Q: What does r2SCAN+rVV10 give for the ligand transfer F* + AlCl(CH3)2 → Cl* + AlF(CH3)2, which hands Cl to a top Ga atom (originally bonded to 3 F and 2 O; already with 1 Cl in place of as many F) on fluorinated beta-Ga₂O₃(010), 11.6 F/nm² (1.37 nm² surface cell) (remark: not checked against measurements; other bonds change too; the ligand ends on another atom; the surface is metastable, as it has a lower form)?
A: The reaction energy (from the most strongly bound state found to the separated products) is 2.42 eV.